[r²SCAN] Rh3Cu (P-6m2), (11-20) surface, 5.3 Å film: calculated VBM–CBM gap = 0.0 eV
[HSE03] Ir-Ag-Cu-Al compound IrAg₂CuAl₄ (P3m1, no. 156): electronic density of states near the Fermi level (within about 0.4 eV) = 0.218 states/eV per atom
[HSE06] Cu₂NiZnTe₄ (copper nickel zinc telluride) (I4̄2m, no. 121), Cu-site Cr (Cr_Cu), substitution level 1/8: largest local magnetic moment (spin contribution) = 3.708 μB
[r²SCAN] AuHgS (gold mercury sulfide) (C2/m, no. 12): G_VRH = 5.21 GPa, VRH Young's modulus = 14.83 GPa, isotropic Poisson ratio (VRH) = 0.423, isotropic aggregate VP = 2.026 km/s, transverse sound velocity vt of the polycrystalline aggregate = 0.740 km/s, θD^el = 85.56 K
[r²SCAN] CrAs₂ (chromium arsenide) (Cmc2₁, no. 36), (010) surface plane, 5.7 Å thick film: mean distance to the closest neighbouring atom = 2.470 Å, distance between the top and bottom atomic planes of the slab = 5.236 Å, closest atom–atom distance = 2.429 Å
[r²SCAN] NbPtGe (niobium platinum germanide) (Pnma, no. 62), (001) surface plane, 15.0 Å thick film: mean distance to the closest neighbouring atom = 2.546 Å, distance between the top and bottom atomic planes of the slab = 13.84 Å, closest atom–atom distance = 2.447 Å
[SevenNet-0 (machine-learned potential)] LaYBi (I4/mmm) (remark: without LO-TO splitting): highest Γ-point phonon frequency = 118 cm⁻¹
[SevenNet-l3i5 (machine-learned potential)] Ca₂Ni₂Ge (calcium nickel germanide) (C2/c, no. 15): bulk modulus K = 65 GPa